When the aqueous-phase reaction Si(GeH₃)(SiH₃)(OH)-SiH₃ + H2O (Si–Si cleavage, SiGe cluster model) (direct reaction in pure water with 3 more waters included explicitly, no intermediate adduct) is calculated with LC-ωPBE-D3(BJ)/SMD//B3LYP-D4 (remark: this method missed its lab check), the G_rel of the reactant complex (RC) at 25 °C, with the infinitely separated reactants set to zero is 10.0 kJ mol⁻¹, the G(TS1) − G(separated reactants) for Si–O formation, Si–Si cleavage and H transfer at 25 °C is 122.9 kJ mol⁻¹, the Gibbs free energy of the intermediate (bond cleaved, new group on the central atom) relative to the separated reactants at 25 °C is 110.8 kJ mol⁻¹, the ΔG(separated reactants → TS2) at 25 °C (H transfer) is 110.2 kJ mol⁻¹ and the Gibbs free energy change from the separated reactants to the product complex at 25 °C is -64.5 kJ mol⁻¹. We ran LC-ωPBE-D3(BJ)/SMD//B3LYP-D4 on HF-induced Si–O bond rupture in aqueous solution for the borosilicate glass model Si(OH)₃-OB(OH)₂ (3 additional explicit H₂O, etchant at 1 mol L⁻¹, associative reaction path) (remark: this method missed its lab check) and found that its G_rel of the reactant complex (RC) at 25 °C, with the infinitely separated reactants set to zero is 12.1 kJ mol⁻¹, its G(TS1) − G(separated reactants) for Si–F formation at 25 °C is 65.7 kJ mol⁻¹, its G(first intermediate, adduct) − G(separated reactants) at 25 °C is 32.4 kJ mol⁻¹, its Gibbs free energy of the second intermediate (adduct) relative to the separated reactants at 25 °C is 34.3 kJ mol⁻¹ and its Gibbs free energy change from the separated reactants to the product complex at 25 °C is 2.6 kJ mol⁻¹. We ran PBE0-D3(BJ)/SMD//B3LYP-D4 on the aqueous cleavage of the B-O bond of BF2-OSi(OH)3 (a cluster model of borosilicate glass) by water (3 further explicit waters, in pure water, associative path) (remark: this method missed its lab check) and found that its G_rel of the reactant complex (RC) at 25 °C, with the infinitely separated reactants set to zero is 3.2 kJ mol⁻¹, its G(first intermediate, adduct) − G(separated reactants) at 25 °C is -39.7 kJ mol⁻¹, its relative Gibbs energy of TS2 (3 H transfers, 25 °C, separated reactants = 0) is -18.1 kJ mol⁻¹, its Gibbs free energy of the second intermediate (adduct) relative to the separated reactants at 25 °C is -16.6 kJ mol⁻¹, its free energy of the third transition state (B-O bond breaking) with respect to the isolated reactants at 25 °C is 9.0 kJ mol⁻¹ and its Gibbs free energy change from the separated reactants to the product complex at 25 °C is -26.3 kJ mol⁻¹. We ran LC-ωPBE-D3(BJ)/SMD//B3LYP-D4 on Si–Cl bond cleavage in SiCl(OH)₂-Cl via acid hydrolysis with H₃O⁺ in water (3 additional explicit H₂O, etchant at 1 mol L⁻¹, associative reaction path) (remark: this method missed its lab check; probably too high, as the hydronium must stay beside the bond) and found that its G_rel of the reactant complex (RC) at 25 °C, with the infinitely separated reactants set to zero is 34.0 kJ mol⁻¹, its G(TS1) − G(separated reactants) for Si–O formation at 25 °C is 71.1 kJ mol⁻¹, its ΔGIM relative to the sum of the isolated reactants (adduct intermediate, T = 25 °C) is 60.4 kJ mol⁻¹, its ΔG(separated reactants → TS2) for Si–Cl bond cleavage with transfer of hydrogen at 25 °C is 63.1 kJ mol⁻¹ and its Gibbs free energy change from the separated reactants to the product complex at 25 °C is 33.5 kJ mol⁻¹. We ran DLPNO-CCSD(T)/CBS//B3LYP-D4 plus ωB97M-V/SMD solvation on Si–C bond cleavage by aqueous HF₂⁻ in the low-k organosilicate cluster model Si(CH₃)₂(OH)-CH₃ (direct reaction in 1 M etchant without forming an adduct, 3 extra explicit solvent waters) (remark: this method missed its lab check) and found that its G_rel of the reactant complex (RC) at 25 °C, with the infinitely separated reactants set to zero is 22.8 kJ mol⁻¹, its Gibbs energy of the transition state relative to the separated reactants (Si-F forms, Si-C breaks and H transfer, 25 °C) is 166.6 kJ/mol and its Gibbs free energy change from the separated reactants to the product complex at 25 °C is -86.2 kJ mol⁻¹. When the wet-etch step in which aqueous H₂PO₄⁻ breaks the Si-O bond of the SiO₂ cluster model Si(OSiH₃)₂F-OSiH₃ (3 additional explicit H₂O, etchant at 1 mol L⁻¹, associative reaction path) is calculated with PBE0-D3(BJ)/SMD//B3LYP-D4 (remark: this method missed its lab check), the G_rel of the reactant complex (RC) at 25 °C, with the infinitely separated reactants set to zero is 34.8 kJ mol⁻¹, the ΔGIM relative to the sum of the isolated reactants (adduct intermediate, T = 25 °C) is 22.2 kJ mol⁻¹, the ΔG(separated reactants → TS2) for Si–O bond cleavage with transfer of hydrogen at 25 °C is 40.9 kJ mol⁻¹ and the Gibbs free energy change from the separated reactants to the product complex at 25 °C is 19.3 kJ mol⁻¹. When the cleavage of the Si–N bond of the silicon nitride cluster model Si(OH)₃-NH₂ by H₃PO₄ in aqueous solution (2 additional explicit H₂O, etchant at 1 mol L⁻¹, associative reaction path) is calculated with PBE0-D3(BJ)/SMD//B3LYP-D4 (remark: this method missed its lab check), the G_rel of the reactant complex (RC) at 25 °C, with the infinitely separated reactants set to zero is -24.0 kJ mol⁻¹, the G(TS1) − G(separated reactants) for Si–O formation at 25 °C is -6.3 kJ mol⁻¹, the ΔGIM relative to the sum of the isolated reactants (adduct intermediate, T = 25 °C) is -37.3 kJ mol⁻¹, the Gibbs energy of the Si–N cleavage transition state (TS2) at 25 °C measured from the reactants at infinite separation is -10.1 kJ mol⁻¹ and the Gibbs free energy change from the separated reactants to the product complex at 25 °C is -74.9 kJ mol⁻¹. We ran PBE0-D3(BJ)/SMD//B3LYP-D4 on the reaction in water in which HF, acting with HCl, cleaves the Si–Ge bond of a Si(GeH₃)(OH)₂-GeH₃ cluster used to model SiGe (reactants plus 3 explicit H2O, preformed etchant complex conc. 1 M, associative mechanism) (remark: this method missed its lab check) and found that its G_rel of the reactant complex (RC) at 25 °C, with the infinitely separated reactants set to zero is 13.0 kJ mol⁻¹, its relative Gibbs energy of TS1 (Si-F bond forming and H transfer, 25 °C, separated reactants taken as zero) is 70.2 kJ mol⁻¹, its G(first intermediate, adduct) − G(separated reactants) at 25 °C is 59.0 kJ mol⁻¹, its Gibbs energy of the Si–Ge cleavage transition state (TS2) at 25 °C measured from the reactants at infinite separation is 75.0 kJ mol⁻¹, its Gibbs energy of the 2nd intermediate with respect to the infinitely separated reactants at 25 °C (bond ruptured, new group attached to the centre) is 60.4 kJ mol⁻¹ and its Gibbs free energy change from the separated reactants to the product complex at 25 °C is -79.6 kJ mol⁻¹. We ran LC-ωPBE-D3(BJ)/SMD//B3LYP-D4 on the Si-O bond-breaking step in wet etching of low-k SiCOH (modeled by the Si(CH₃)(OH)₂-OSi(OH)₃ cluster) by HF in water (3 additional explicit H₂O, etchant at 1 mol L⁻¹, associative reaction path) (remark: this method missed its lab check) and found that its G_rel of the reactant complex (RC) at 25 °C, with the infinitely separated reactants set to zero is 16.8 kJ mol⁻¹, its G(TS1) − G(separated reactants) for Si–F formation at 25 °C is 76.5 kJ mol⁻¹, its ΔGIM relative to the sum of the isolated reactants (adduct intermediate, T = 25 °C) is 55.6 kJ mol⁻¹, its ΔG(separated reactants → TS2) for Si–O bond cleavage with transfer of hydrogen at 25 °C is 57.6 kJ mol⁻¹ and its Gibbs free energy change from the separated reactants to the product complex at 25 °C is 14.2 kJ mol⁻¹. We ran ωB97M-V/C-PCM//B3LYP-D4 on the aqueous oxidation of the Si-Ge bond of Si(OSiH3)3-GeH3 (a cluster model of SiGe under its native oxide) by HO2⁻ (3 further explicit waters, etchant at 1 mol/L, multistep oxidation) (remark: this method missed its lab check) and found that its G_rel of the reactant complex (RC) at 25 °C, with the infinitely separated reactants set to zero is 30.8 kJ mol⁻¹, its ΔGIM relative to the sum of the isolated reactants (adduct intermediate, T = 25 °C) is -14.2 kJ mol⁻¹, its relative free energy ΔG of transition state 2 (H transfer accompanying Ge–O formation and rupture of Si–Ge and O–O) at 25 °C with the separated reactants taken as zero is 20.8 kJ mol⁻¹ and its Gibbs free energy change from the separated reactants to the product complex at 25 °C is -473.6 kJ mol⁻¹. When the cleavage of the Si–N bond of the silicon nitride cluster model Si(NH₂)₂F-NHSiH₃ by HF in aqueous solution (no further explicit waters, etchant at 1 mol/L, associative path) is calculated with LC-ωPBE-D3(BJ)/SMD//B3LYP-D4 (remark: this method missed its lab check), the G_rel of the reactant complex (RC) at 25 °C, with the infinitely separated reactants set to zero is -11.4 kJ mol⁻¹, the relative Gibbs energy of TS1 (Si-F bond forming and H transfer, 25 °C, separated reactants taken as zero) is 46.2 kJ mol⁻¹, the ΔGIM relative to the sum of the isolated reactants (adduct intermediate, T = 25 °C) is -40.9 kJ mol⁻¹, the Gibbs energy of the Si–N cleavage transition state (TS2) at 25 °C measured from the reactants at infinite separation is -35.4 kJ mol⁻¹ and the Gibbs free energy change from the separated reactants to the product complex at 25 °C is -45.4 kJ mol⁻¹. When attack of H₂O₂ on the oxidized hafnium nitride surface model Hf(OH)₃-NH₂ in water that cleaves Hf–N and leaves O–O intact (pathway with the entering group first bound to the metal, at 1 M etchant with 3 more explicit waters) is calculated with ωB97M-V/SMD//B3LYP-D4 (remark: this method missed its lab check; includes the metal's uptake of water; the metal may hold too few waters), the G_rel of the reactant complex (RC) at 25 °C, with the infinitely separated reactants set to zero is -133.8 kJ mol⁻¹, the G(TS1) − G(separated reactants) for Hf–O formation at 25 °C is -95.4 kJ mol⁻¹, the G(first intermediate) − G(separated reactants) at 25 °C (intermediate with the bond intact and a new non-water group on the metal) is -118.2 kJ mol⁻¹, the relative Gibbs energy of TS2 (2 H transfers, 25 °C, separated reactants = 0) is -93.4 kJ mol⁻¹, the free energy of intermediate 2, with the bond unbroken and a new non-aqua ligand on the metal centre, relative to the isolated reactants at 25 °C is -136.0 kJ mol⁻¹ and the ΔG‡(TS3) relative to separated reactants (Hf–O formation + 2 H transfers, 25 °C) is -115.9 kJ mol⁻¹. We ran r2SCAN-D4/SMD//B3LYP-D4 on the aqueous oxidation of the Si-H bond of Si(OSiH3)3-H (a cluster model of silicon's native oxide) by peracetic acid with HF (extra explicit H2O: 3, etchant: 1 M and preassociated, oxidation: multistep) (remark: this method missed its lab check) and found that its G_rel of the reactant complex (RC) at 25 °C, with the infinitely separated reactants set to zero is 32.4 kJ mol⁻¹, its ΔGIM relative to the sum of the isolated reactants (adduct intermediate, T = 25 °C) is 62.0 kJ mol⁻¹, its Gibbs energy of the second transition state relative to the separated reactants (H-O forms, Si-H breaks, O-O breaks and 2 H transfers, 25 °C) is 65.2 kJ/mol and its Gibbs free energy change from the separated reactants to the product complex at 25 °C is -427.8 kJ mol⁻¹. We ran PBE0-D3(BJ)/SMD//B3LYP-D4 on the wet-etch step in which aqueous HF₂⁻ breaks the In-N bond of the InN cluster model In(OH)F(H₂O)-NHIn(OH)₂(H₂O) (pathway with the entering group first bound to the metal, at 1 M etchant with 3 more explicit waters) (remark: this method missed its lab check; includes the metal's uptake of water; the metal may hold too few waters; forms with a further bridge, which can be much lower, were left out) and found that its G_rel of the reactant complex (RC) at 25 °C, with the infinitely separated reactants set to zero is -36.2 kJ mol⁻¹, its G(TS1) − G(separated reactants) for In–F formation at 25 °C is -8.5 kJ mol⁻¹, its G(first intermediate) − G(separated reactants) at 25 °C (intermediate with the bond intact and a new non-water group on the metal) is -48.5 kJ mol⁻¹, its ΔG_TS2 relative to the free reactants (In-F bond forming, T = 25 °C) is -22.8 kJ mol⁻¹, its free energy of intermediate 2, with the bond unbroken and a new non-aqua ligand on the metal centre, relative to the isolated reactants at 25 °C is -54.8 kJ mol⁻¹ and its free energy of the third transition state (In-N bond breaking) with respect to the isolated reactants at 25 °C is 15.2 kJ mol⁻¹. We ran r2SCAN-D4/SMD//B3LYP-D4 on the aqueous cleavage of the Ge-H bond of GeH(GeH3)2-H (a cluster model of germanium) by water (helped by H3PO4) (direct reaction in 1 M etchant without forming an adduct, 3 extra explicit solvent waters) (remark: this method missed its lab check; a structure keeps a stray imaginary mode) and found that its G_rel of the reactant complex (RC) at 25 °C, with the infinitely separated reactants set to zero is 23.9 kJ mol⁻¹. We ran r2SCAN-D4/SMD//B3LYP-D4 on the aqueous cleavage of the Si-O bond of C8H24O4Si4 (SMILES C[Si]1(C)O[Si](C)(C)O[Si:1](C)(C)[O:2][Si](C)(C)O1, between its mapped atoms) by acid hydrolysis with H3O⁺ (3 further explicit waters, etchant at 1 mol/L, associative path) (remark: this method missed its lab check; probably too high, as the hydronium must stay beside the bond) and found that its G_rel of the reactant complex (RC) at 25 °C, with the infinitely separated reactants set to zero is 20.7 kJ mol⁻¹, its ΔGIM relative to the sum of the isolated reactants (adduct intermediate, T = 25 °C) is 93.8 kJ mol⁻¹, its ΔG(separated reactants → TS2) for Si–O bond cleavage with transfer of hydrogen at 25 °C is 99.7 kJ mol⁻¹ and its Gibbs free energy change from the separated reactants to the product complex at 25 °C is 37.8 kJ mol⁻¹. When the cleavage of the Si–N bond of the silicon nitride cluster model Si(NH₂)(OH)₂-NH₂ by H₃PO₄ in aqueous solution (3 additional explicit H₂O, etchant at 1 mol L⁻¹, associative reaction path) is calculated with ωB97M-V/C-PCM//B3LYP-D4 (remark: this method missed its lab check), the G_rel of the reactant complex (RC) at 25 °C, with the infinitely separated reactants set to zero is -17.6 kJ mol⁻¹, the G(TS1) − G(separated reactants) for Si–O formation at 25 °C is 4.0 kJ mol⁻¹, the G(first intermediate, adduct) − G(separated reactants) at 25 °C is -29.9 kJ mol⁻¹, the relative Gibbs energy of TS2 (2 H transfers, 25 °C, separated reactants = 0) is -13.3 kJ mol⁻¹, the Gibbs free energy of the second intermediate (adduct) relative to the separated reactants at 25 °C is -59.7 kJ mol⁻¹ and the free energy of the third transition state (Si-N bond breaking) with respect to the isolated reactants at 25 °C is -29.6 kJ mol⁻¹. We ran PBE0-D3(BJ)/SMD//B3LYP-D4 on NH₃-mediated Sn–O bond hydrolysis in Sn(OH)₃–OSn(OH)₃ (SnO₂ cluster model) in water (3 extra explicit H2O, [etchant] = 1 M, hydrolysis pathway) (remark: this method missed its lab check; includes the metal's uptake of water; the metal may hold too few waters; forms with a further bridge, which can be much lower, were left out) and found that its G_rel of the reactant complex (RC) at 25 °C, with the infinitely separated reactants set to zero is -86.4 kJ mol⁻¹, its ΔG(separated reactants → TS) at 25 °C for Sn–O rupture is -50.9 kJ mol⁻¹ and its Gibbs free energy change from the separated reactants to the product complex at 25 °C is -55.8 kJ mol⁻¹. When the aqueous cleavage of the Si-C bond of Si(OH)3-CH=CH2 (a cluster model of a low-k film, as made or after a plasma) by water (direct reaction in pure water with 3 more waters included explicitly, no intermediate adduct) is calculated with PBE0-D3(BJ)/SMD//B3LYP-D4 (remark: this method missed its lab check), the G_rel of the reactant complex (RC) at 25 °C, with the infinitely separated reactants set to zero is 10.5 kJ mol⁻¹, the Gibbs energy of the transition state relative to the separated reactants (Si-O forms, Si-C breaks and 4 H transfers, 25 °C) is 159.1 kJ/mol and the Gibbs free energy change from the separated reactants to the product complex at 25 °C is -73.6 kJ mol⁻¹. When the aqueous Y(OH)F(H₂O)-OY(OH)₂(H₂O) + H₂O₂ reaction (Y–O cleaved, etchant O–O bond preserved, Y₂O₃ cluster model) (pathway with the entering group first bound to the metal, at 1 M etchant with 3 more explicit waters) is calculated with r2SCAN-D4/SMD//B3LYP-D4 (remark: this method missed its lab check; includes the metal's uptake of water; the metal may hold too few waters; forms with a further bridge, which can be much lower, were left out), the G_rel of the reactant complex (RC) at 25 °C, with the infinitely separated reactants set to zero is -66.0 kJ mol⁻¹, the relative Gibbs energy of TS1 (Y-O bond forming and H transfer, 25 °C, separated reactants taken as zero) is -53.6 kJ mol⁻¹, the Gibbs free energy change from the separated reactants to the bond-intact intermediate bearing a new non-water ligand on the metal center at 25 °C is -96.9 kJ mol⁻¹, the Gibbs energy of the Y–O cleavage transition state (TS2) at 25 °C measured from the reactants at infinite separation is -64.3 kJ mol⁻¹ and the Gibbs free energy change from the separated reactants to the product complex at 25 °C is -73.1 kJ mol⁻¹. When the hydrolytic cleavage of Si(OSiH₃)₂(CH₃)-OSiH₃ (model cluster for low-k SiOCH) at its Si–O bond with the aid of NH₃ in aqueous medium (3 additional explicit H₂O, etchant at 1 mol L⁻¹, associative reaction path) is calculated with r2SCAN-D4/SMD//B3LYP-D4 (remark: this method missed its lab check), the G_rel of the reactant complex (RC) at 25 °C, with the infinitely separated reactants set to zero is 31.3 kJ mol⁻¹, the relative Gibbs energy of TS1 (Si-O bond forming and H transfer, 25 °C, separated reactants taken as zero) is 58.2 kJ mol⁻¹, the ΔGIM relative to the sum of the isolated reactants (adduct intermediate, T = 25 °C) is 51.3 kJ mol⁻¹, the Gibbs energy of the Si–O cleavage transition state (TS2) at 25 °C measured from the reactants at infinite separation is 66.9 kJ mol⁻¹ and the Gibbs free energy change from the separated reactants to the product complex at 25 °C is 17.7 kJ mol⁻¹. We ran LC-ωPBE-D3(BJ)/SMD//B3LYP-D4 on ethylenediamine-mediated hydrolysis of the organosilicate low-k model compound Si(CH₃)₃–OSiH₃ at its Si–O bond in aqueous medium (3 additional explicit H₂O, etchant at 1 mol L⁻¹, associative reaction path) (remark: this method missed its lab check) and found that its G_rel of the reactant complex (RC) at 25 °C, with the infinitely separated reactants set to zero is 21.9 kJ mol⁻¹, its relative Gibbs energy of TS1 (Si-O bond forming and H transfer, 25 °C, separated reactants taken as zero) is 88.7 kJ mol⁻¹, its ΔGIM relative to the sum of the isolated reactants (adduct intermediate, T = 25 °C) is 82.8 kJ mol⁻¹, its Gibbs energy of the Si–O cleavage transition state (TS2) at 25 °C measured from the reactants at infinite separation is 86.5 kJ mol⁻¹ and its Gibbs free energy change from the separated reactants to the product complex at 25 °C is 25.2 kJ mol⁻¹. When the reaction of H₃O⁺(aq) with the GeS₂ model cluster GeH₂(OH)-SGeH₃ that hydrolyzes the Ge–S bond (direct reaction in 1 M etchant without forming an adduct, 3 extra explicit solvent waters) is calculated with PBE0-D3(BJ)/SMD//B3LYP-D4 (remark: this method missed its lab check; probably too high, as the hydronium must stay beside the bond), the G_rel of the reactant complex (RC) at 25 °C, with the infinitely separated reactants set to zero is 20.2 kJ mol⁻¹, the free energy of activation for Ge–O bond formation with Ge–S bond cleavage and 2 hydrogen transfers at 25 °C, measured from the isolated reactants is 96.4 kJ mol⁻¹ and the Gibbs free energy change from the separated reactants to the product complex at 25 °C is 52.5 kJ mol⁻¹. We ran ωB97M-V/C-PCM//B3LYP-D4 on the aqueous cleavage of the Si-Ge bond of SiH2(OH)-GeH3 (a cluster model of SiGe) by HF2⁻ (3 further explicit waters, etchant at 1 mol/L, associative path) (remark: this method missed its lab check) and found that its G_rel of the reactant complex (RC) at 25 °C, with the infinitely separated reactants set to zero is 23.3 kJ mol⁻¹, its ΔG_TS1 vs. isolated reactants (Si–F bond making plus 2 H transfers, T = 25 °C) is 51.6 kJ mol⁻¹, its G(first intermediate, adduct) − G(separated reactants) at 25 °C is 27.9 kJ mol⁻¹, its Gibbs energy of the Si–Ge cleavage transition state (TS2) at 25 °C measured from the reactants at infinite separation is 40.3 kJ mol⁻¹, its Gibbs energy of the 2nd intermediate with respect to the infinitely separated reactants at 25 °C (bond ruptured, new group attached to the centre) is 23.6 kJ mol⁻¹ and its TS3 free energy referenced to the free reactants (H transfer, 25 °C) is 36.9 kJ mol⁻¹.